[r2SCAN+D3(BJ)] Cd3Br4Cl2 (#2) (remark: doubtful): hole mass (harmonic mean over directions) = 1.220 m_e
[PET-MAD-S 1.6 (machine-learned potential)] ordered Ga0.5Al0.5Sb (#156): elastic constant C44 = 23.72 GPa